tetragonal AgCo<sub>4</sub> intermetallic (space group I4/m), (001)-plane biaxial strain: +3% by BLYP => electronic density of states near the Fermi level (within about 0.2 eV) 0.995 states/eV per atom, spin polarisation of the electronic states near the Fermi level -70.19 %, largest atomic spin magnetic moment 1.622 μB
Ta5Ag3 (space group C2/m) by GGA-PBEsol => electronic density of states near the Fermi level (within about 0.2 eV) 0.846 states/eV per atom
Sc4SiGe3 (space group Cm) by BEEF-vdW => electronic density of states near the Fermi level (within about 0.2 eV) 0.521 states/eV per atom
monoclinic GePS (space group C2/m) by r²SCAN+rVV10 => electronic density of states near the Fermi level (within about 0.2 eV) 0.287 states/eV per atom
D03 Cu<sub>3</sub>Sn, under 4 GPa pressure by DFT-LDA => electronic density of states near the Fermi level (within about 0.2 eV) 0.208 states/eV per atom, average Fermi velocity 12.52 10⁵ m/s
tetragonal Pd<sub>5</sub>Ag<sub>2</sub>Se (palladium silver selenide) (space group I4mm), using the Pd<sub>5</sub>Ag<sub>2</sub>Te cell parameters by HSE03+SOC => electronic density of states near the Fermi level (within about 0.2 eV) 0.334 states/eV per atom
NbFe4Rh (space group F-43m), spins parallel by GGA-PBEsol => electronic density of states near the Fermi level (within about 0.2 eV) 1.176 states/eV per atom, spin polarisation of the electronic states near the Fermi level -3.43 %, largest atomic spin magnetic moment 1.586 μB
monoclinic NiNb<sub>2</sub>Se<sub>6</sub> (nickel niobium selenide) (space group C2/m) by GGA-PBEsol => electronic density of states near the Fermi level (within about 0.2 eV) 0.256 states/eV per atom
orthorhombic Mg<sub>2</sub>AlSi<sub>2</sub> (magnesium aluminum silicide) (space group Immm), [010] axis strained uniaxially by -1.6% by N12-SX => electronic density of states near the Fermi level (within about 0.2 eV) 0.279 states/eV per atom
tetragonal RuNiAl<sub>2</sub> intermetallic (space group P4/mmm) by GGA-PBEsol => electronic density of states near the Fermi level (within about 0.2 eV) 0.356 states/eV per atom, average Fermi velocity 5.265 10⁵ m/s, isotropic shear modulus μ (Hill approximation) 108.8 GPa, Hill Young's modulus E<sub>H</sub> 274.7 GPa, single-crystal elastic constant C11 303.2 GPa, single-crystal elastic constant C12 140.8 GPa
epsilon-iron, under +3.6% shear between [11-20] and [1-100] by AM05 => electronic density of states near the Fermi level (within about 0.2 eV) 1.188 states/eV per atom, average Fermi velocity 3.648 10⁵ m/s
tetragonal BaMgAg<sub>2</sub>Al intermetallic (space group I-4m2), [110] axis strained uniaxially by +1% by LAK => electronic density of states near the Fermi level (within about 0.2 eV) 0.528 states/eV per atom
rhombohedral Cu<sub>5</sub>Sn intermetallic (space group R32) by DFT-LDA => electronic density of states near the Fermi level (within about 0.2 eV) 0.283 states/eV per atom
orthorhombic Hf<sub>3</sub>V<sub>2</sub>In<sub>3</sub> intermetallic (space group Immm) by GGA-PBEsol => electronic density of states near the Fermi level (within about 0.2 eV) 1.040 states/eV per atom, isotropic shear modulus μ (Hill approximation) 37.71 GPa, Hill Young's modulus E<sub>H</sub> 102.6 GPa, ν<sub>VRH</sub> 0.360, longitudinal sound velocity v<sub>l</sub> (polycrystalline) 4.006 km/s, polycrystalline shear wave velocity 1.872 km/s
orthorhombic VAg<sub>2</sub> intermetallic (space group Immm) by BEEF-vdW (remark: not the ground state; doubtful) => electronic density of states near the Fermi level (within about 0.2 eV) 1.286 states/eV per atom, average Fermi velocity 1.910 10⁵ m/s
CaAgGe (space group P63/mmc) by BEEF-vdW => electronic density of states near the Fermi level (within about 0.2 eV) 0.509 states/eV per atom
Rh3Ni (space group R-3m), on the lattice of Co3Ni by r2SCAN meta-GGA => electronic density of states near the Fermi level (within about 0.2 eV) 1.022 states/eV per atom, average Fermi velocity 5.213 10⁵ m/s, spin polarisation of the electronic states near the Fermi level -14.76 %, largest atomic spin magnetic moment 0.437 μB
WIr2 (space group C2/m), on the lattice of WCo2 by vdW-DF-C09 => electronic density of states near the Fermi level (within about 0.2 eV) 0.610 states/eV per atom
trigonal Ta<sub>3</sub>MoW<sub>2</sub>C<sub>3</sub> (tantalum molybdenum tungsten carbide) (space group P3m1) by WC => electronic density of states near the Fermi level (within about 0.2 eV) 0.327 states/eV per atom
cubic neptunium monoselenide (NpSe) (space group Fm-3m) by DFT-LDA => electronic density of states near the Fermi level (within about 0.2 eV) 3.724 states/eV per atom, average Fermi velocity 0.954 10⁵ m/s, spin polarisation of the electronic states near the Fermi level 82.36 %, isotropic shear modulus μ (Hill approximation) 44.54 GPa, Hill Young's modulus E<sub>H</sub> 115.5 GPa, single-crystal elastic constant C11 278.8 GPa
TiNi3SiGe (space group P-6m2), at 4 GPa by HSE06 hybrid DFT => electronic density of states near the Fermi level (within about 0.2 eV) 0.370 states/eV per atom
tetragonal Zr<sub>2</sub>MoAu intermetallic (space group P4/mmm) by DFT-LDA => electronic density of states near the Fermi level (within about 0.2 eV) 0.771 states/eV per atom, average Fermi velocity 4.029 10⁵ m/s
orthorhombic MgPd<sub>3</sub> intermetallic (space group Pmmn) by LAK => electronic density of states near the Fermi level (within about 0.2 eV) 0.595 states/eV per atom
monoclinic ZrW<sub>2</sub>TaC<sub>4</sub> (zirconium tungsten tantalum carbide) (space group C2/m) by GGA-PBEsol => electronic density of states near the Fermi level (within about 0.2 eV) 0.274 states/eV per atom
tetragonal AgCuZnGeTe<sub>4</sub> (space group I-4), (001)-plane biaxial strain: +1% by SOGGA => electronic density of states near the Fermi level (within about 0.2 eV) 0.110 states/eV per atom, energy relative to the unstrained structure 0.867 meV/atom, mean in-plane stress σ<sub>∥</sub> (positive = tensile) 0.509 GPa
hexagonal MnAl<sub>6</sub>Ga<sub>2</sub> intermetallic (space group P-62m) by GGA-PBEsol => electronic density of states near the Fermi level (within about 0.2 eV) 0.350 states/eV per atom
Ta2W3C2N3 (space group Amm2), -4.5% biaxial strain in the (010) plane, other dimensions held by optB88-vdW => electronic density of states near the Fermi level (within about 0.2 eV) 0.181 states/eV per atom
tetragonal WRu<sub>2</sub>Zn intermetallic (space group P4/mmm) by r2SCAN meta-GGA => electronic density of states near the Fermi level (within about 0.2 eV) 0.484 states/eV per atom, average Fermi velocity 3.968 10⁵ m/s, isotropic shear modulus μ (Hill approximation) 96.94 GPa, Hill Young's modulus E<sub>H</sub> 257.4 GPa, single-crystal elastic constant C11 338.6 GPa, single-crystal elastic constant C12 245.8 GPa
tetragonal LaY<sub>4</sub> intermetallic (space group I4/m) by WC => electronic density of states near the Fermi level (within about 0.2 eV) 1.706 states/eV per atom
tetragonal Mg<sub>3</sub>LiCu<sub>2</sub> intermetallic (space group P4/mmm), using the Mg<sub>3</sub>LiAg<sub>2</sub> cell parameters by HSE06 hybrid DFT => electronic density of states near the Fermi level (within about 0.2 eV) 0.280 states/eV per atom
tetragonal RuFe<sub>3</sub>Zn<sub>4</sub> intermetallic (space group P4/mmm), using the RuFe<sub>3</sub>Al<sub>4</sub> cell parameters by DFT-LDA => electronic density of states near the Fermi level (within about 0.2 eV) 0.955 states/eV per atom, spin polarisation of the electronic states near the Fermi level -53.49 %, largest atomic spin magnetic moment 2.012 μB
monoclinic HfZrTaS<sub>6</sub> (hafnium zirconium tantalum sulfide) (space group Cm) by rVV10 => electronic density of states near the Fermi level (within about 0.2 eV) 0.354 states/eV per atom, isotropic shear modulus μ (Hill approximation) 27.18 GPa, Hill Young's modulus E<sub>H</sub> 67.14 GPa, ν<sub>VRH</sub> 0.235